Simulation summary

r2SCAN+rVV10 predicts that rhombohedral SrTl3Rb3Br8 in R-3m has a Vzz(Rb) of -1.75 ×10²¹ V/m², an asymmetry parameter of the electric field gradient at Rb of 0.70, a Rb quadrupolar coupling magnitude of 5.63 MHz, a maximum rubidium nuclear quadrupole resonance (NQR) frequency of 3.04 MHz, a Vzz(Tl) of 3.29 ×10²¹ V/m² and an asymmetry parameter of the electric field gradient at Tl of 0.63.
r²SCAN predicts that hexagonal Al3FeNb2 in P6_3/mmc has a Vzz(Al) of -1.24 ×10²¹ V/m², an asymmetry parameter of the electric field gradient at Al of 0.01, an Al quadrupolar coupling magnitude of 4.38 MHz and a maximum aluminum nuclear quadrupole resonance (NQR) frequency of 1.31 MHz.
r²SCAN predicts that ZrNbSnC in P-3m1 has a Vzz(Zr) of 3.87 ×10²¹ V/m², an asymmetry parameter of the electric field gradient at Zr of 0.00, a Zr quadrupolar coupling magnitude of 16.5 MHz, a maximum zirconium nuclear quadrupole resonance (NQR) frequency of 4.94 MHz, a Vzz(Nb) of 0.86 ×10²¹ V/m² and an asymmetry parameter of the electric field gradient at Nb of 0.00.
r²SCAN gives orthorhombic CoNbZr in Fmmm a Vzz(Zr) of -10.7 ×10²¹ V/m², an asymmetry parameter of the electric field gradient at Zr of 0.93, a Zr quadrupolar coupling magnitude of 45.4 MHz, a maximum zirconium nuclear quadrupole resonance (NQR) frequency of 12.2 MHz, a Vzz(Nb) of 4.61 ×10²¹ V/m² and an asymmetry parameter of the electric field gradient at Nb of 0.08.
r²SCAN gives hexagonal Al3Ir2NiY3 in P-62m a Vzz(Y) of -5.60 ×10²¹ V/m², an asymmetry parameter of the electric field gradient at Y of 0.10, a Vzz(Ni) of -2.31 ×10²¹ V/m², an asymmetry parameter of the electric field gradient at Ni of 0.00, a Ni quadrupolar coupling magnitude of 9.07 MHz and a maximum nickel nuclear quadrupole resonance (NQR) frequency of 4.53 MHz.
r²SCAN gives perite (BiPbO2Cl) a Vzz(Pb) of -11.2 ×10²¹ V/m², an asymmetry parameter of the electric field gradient at Pb of 0.34, a Vzz(Bi) of -35.3 ×10²¹ V/m², an asymmetry parameter of the electric field gradient at Bi of 0.22, a Bi quadrupolar coupling magnitude of 360 MHz and a maximum bismuth nuclear quadrupole resonance (NQR) frequency of 59.8 MHz.
r²SCAN gives hexagonal PdNiLa2As2 in P-6m2 a Vzz(La) of -2.12 ×10²¹ V/m², an asymmetry parameter of the electric field gradient at La of 0.00, a La quadrupolar coupling magnitude of 10.6 MHz, a maximum lanthanum nuclear quadrupole resonance (NQR) frequency of 2.26 MHz, a Vzz(Ni) of 6.14 ×10²¹ V/m² and an asymmetry parameter of the electric field gradient at Ni of 0.00.
r²SCAN gives orthorhombic AlAgTi in Imma a Vzz(Ti) of -0.56 ×10²¹ V/m², an asymmetry parameter of the electric field gradient at Ti of 0.98, a Ti quadrupolar coupling magnitude of 3.37 MHz, a maximum titanium nuclear quadrupole resonance (NQR) frequency of 0.648 MHz, a Vzz(Ag) of -3.81 ×10²¹ V/m² and an asymmetry parameter of the electric field gradient at Ag of 0.94.
r²SCAN predicts that orthorhombic In3Zn2La3 in Cmcm has a Vzz(Zn) of 2.00 ×10²¹ V/m², an asymmetry parameter of the electric field gradient at Zn of 0.16, a Zn quadrupolar coupling magnitude of 5.90 MHz and a maximum zinc nuclear quadrupole resonance (NQR) frequency of 1.76 MHz.
r²SCAN gives hexagonal Ga3Rh2Y in P6/mmm a Vzz(Y) of 11.1 ×10²¹ V/m², an asymmetry parameter of the electric field gradient at Y of 0.00, a Vzz(Rh) of 7.64 ×10²¹ V/m², an asymmetry parameter of the electric field gradient at Rh of 0.00, a Vzz(Ga) of -11.2 ×10²¹ V/m² and an asymmetry parameter of the electric field gradient at Ga of 0.62.
r²SCAN gives Ti3TaIn2 in P4/mmm a Vzz(Ta) of 26.9 ×10²¹ V/m², an asymmetry parameter of the electric field gradient at Ta of 0.00, a Ta quadrupolar coupling magnitude of 2062 MHz, a maximum tantalum nuclear quadrupole resonance (NQR) frequency of 442 MHz, a Vzz(In) of -6.98 ×10²¹ V/m² and an asymmetry parameter of the electric field gradient at In of 0.00.
r2SCAN+U gives Pb2MnAlO2(BO3)2 in P21/c a Vzz(Al) of -2.31 ×10²¹ V/m², an asymmetry parameter of the electric field gradient at Al of 0.30, an Al quadrupolar coupling magnitude of 8.20 MHz, a maximum aluminum nuclear quadrupole resonance (NQR) frequency of 2.42 MHz, a Vzz(B) of 2.55 ×10²¹ V/m² and an asymmetry parameter of the electric field gradient at B of 0.22.